Computed values

With LDA, we obtain for N substituting for O (site 4 of 4) in MgTi2O4 in R3m (1 in 16) a density of states within about 0.4 eV of the Fermi level of 0.444 states/eV per atom.
With PBEsol, we obtain for TiMnGaC in P63mc a density of states within about 0.4 eV of the Fermi level of 0.634 states/eV per atom and a spin polarisation near the Fermi level of 6.74 %.
Calculations on La3TiAl2O9 in Cmmm with HSE06 yield a density of states within about 0.4 eV of the Fermi level of 0.067 states/eV per atom, a spin polarisation near the Fermi level of 83.00 % and a largest spin moment on one atom of 0.630 μB.
Calculations on a neutral vacancy on the Nb sublattice in NbPd9Al2 in P4/mmm (48-site supercell) with HSE06 (remark: doubtful: the cells may differ in a second way, such as a distortion that only some of them made, so their differences needn't come from the stated change) yield a density of states within about 0.4 eV of the Fermi level of 0.340 states/eV per atom.
Calculations on I at the Se position (site 1 of 2) in tantalum diselenide (TaSe2) in Cm (on 1 of 24 sublattice sites) with r²SCAN+D3(BJ) yield a density of states within about 0.4 eV of the Fermi level of 0.502 states/eV per atom.
With N12, we obtain for Co at the Ni position (next to 9 Ni and 3 Pd) in PtPdNi2 in R-3m (x_Co = 25%) a density of states within about 0.4 eV of the Fermi level of 1.453 states/eV per atom, a spin polarisation near the Fermi level of -43.28 %, a net spin moment of the cell of 4.066 μB and a largest spin moment on one atom of 1.767 μB.
Calculations on Au substituting for Mg in MgLa4Cu in P4/mmm (25% Au) with SOGGA yield a density of states within about 0.4 eV of the Fermi level of 1.207 states/eV per atom.
Calculations on neutral antisite Se on the W sublattice in TaWSe4 in P-6m2 (24-site supercell) with r²SCAN+rVV10 yield a density of states within about 0.4 eV of the Fermi level of 0.469 states/eV per atom.
With PBEsol, we obtain for V substituting for W in WAs2 in C2/m (1 in 12) a density of states within about 0.4 eV of the Fermi level of 0.418 states/eV per atom.
With PBEsol, we obtain for a neutral vacancy on the Cu sublattice (9-fold site) in YCu2Zn in Pnma (32-site supercell) a density of states within about 0.4 eV of the Fermi level of 0.541 states/eV per atom.
With PBEsol, we obtain for Sc substituting for Ni in B2 NiAl in Pm-3m (1 in 16) a density of states within about 0.4 eV of the Fermi level of 0.503 states/eV per atom.
With r²SCAN+SOC, we obtain for Hf at the Zr position (site 1 of 2) in Zr3Ti2N5 in C2/m (on 1 of 15 sublattice sites) a density of states within about 0.4 eV of the Fermi level of 0.372 states/eV per atom.
With PBEsol, we obtain for Sb at the Mo position (site 1 of 3) in WMo5N6 in R32 (on 1 of 20 sublattice sites) a density of states within about 0.4 eV of the Fermi level of 0.527 states/eV per atom.
Calculations on a neutral Ba vacancy in BaMgZn2Ga2 in P-3m1 (24-atom cell) with r2SCAN yield a density of states within about 0.4 eV of the Fermi level of 0.389 states/eV per atom.
Calculations on Ba at the La position in low-temperature orthorhombic La2NiO4 (x_Ba = 12.5%) with PBEsol (remark: doubtful: the moment doesn't fit the electron count, so bands are partly filled on this k-mesh) yield a density of states within about 0.4 eV of the Fermi level of 0.231 states/eV per atom, a spin polarisation near the Fermi level of -30.71 %, a net spin moment of the cell of 3.566 μB and a largest spin moment on one atom of 0.721 μB.
Calculations on a neutral vacancy on the Sc sublattice (next to 6 Ga, 2 In and 6 Sc) in Sc6InGa5 in Immm (24-site supercell) with HSE06 yield a density of states within about 0.4 eV of the Fermi level of 0.440 states/eV per atom.
Calculations on Pb at the Ga position in Hf2TiGa2 in P4/mbm (on 1 of 12 sublattice sites) with MS1 yield a density of states within about 0.4 eV of the Fermi level of 0.668 states/eV per atom, a spin polarisation near the Fermi level of -3.76 %, a net spin moment of the cell of 12.24 μB and a largest spin moment on one atom of 1.098 μB.
Calculations on TiMo2Pt in P42/mmc with r2SCAN yield a density of states within about 0.4 eV of the Fermi level of 1.079 states/eV per atom.
With r2SCAN, we obtain for Cu4Al in P213 a density of states within about 0.4 eV of the Fermi level of 0.291 states/eV per atom.
Calculations on Te at the Bi position in CuZnBi in F-43m (x_Te = 25%) with MGGAC (remark: doubtful) yield a density of states within about 0.4 eV of the Fermi level of 0.256 states/eV per atom.
Calculations on a neutral vacancy on the Nb sublattice in NbFeB4 in P6/mmm (24-site supercell) with r2SCAN yield a density of states within about 0.4 eV of the Fermi level of 0.480 states/eV per atom.
With LDA, we obtain for VMo in Pmmn a density of states within about 0.4 eV of the Fermi level of 0.820 states/eV per atom.
With rVV10, we obtain for MoWRe2S4Te4 in Cm a density of states within about 0.4 eV of the Fermi level of 0.282 states/eV per atom and an energy of mixing from MoReS2Te2 and WReS2Te2 in the Cm structure of 0.492 meV/atom.
Calculations on Cl substituting for S in Sc4SbS2 in P21/m (1 in 8) with r2SCAN yield a density of states within about 0.4 eV of the Fermi level of 0.556 states/eV per atom.
With HSE06, we obtain for CrNiGe in Cmcm a density of states within about 0.4 eV of the Fermi level of 0.302 states/eV per atom and a largest spin moment on one atom of 3.367 μB.
Calculations on eta-carbide-type Ti3Cu3O with mBEEF yield a density of states within about 0.4 eV of the Fermi level of 0.863 states/eV per atom.
With r2SCAN, we obtain for Mn substituting for Ti (site 1 of 4) in HfTi4NbN6 in P3m1 (1 in 16) (remark: doubtful: the cells may differ in a second way, such as a distortion that only some of them made, so their differences needn't come from the stated change) a density of states within about 0.4 eV of the Fermi level of 0.385 states/eV per atom and a spin polarisation near the Fermi level of -1.72 %.
With MS0, we obtain for a neutral Ca vacancy (next to 3 Ca, 1 Mg and 12 Pd) in Ca3MgPd8 in P1 (36-atom cell) a density of states within about 0.4 eV of the Fermi level of 0.519 states/eV per atom.
With r2SCAN, we obtain for Re at the Ta position in A15 Ta3Au (on 1 of 24 sublattice sites) a density of states within about 0.4 eV of the Fermi level of 1.016 states/eV per atom.
Calculations on CaZn4Al2 in I4/mmm with r2SCAN yield a density of states within about 0.4 eV of the Fermi level of 0.369 states/eV per atom.
With HSE06, we obtain for Bi at the vanadium position in A15 V3Pt (on 1 of 24 sublattice sites) (remark: doubtful: the cell isn't fully relaxed) a density of states within about 0.4 eV of the Fermi level of 0.679 states/eV per atom.
With HSE06, we obtain for TiMo2Si2C5 in R3m a density of states within about 0.4 eV of the Fermi level of 0.297 states/eV per atom.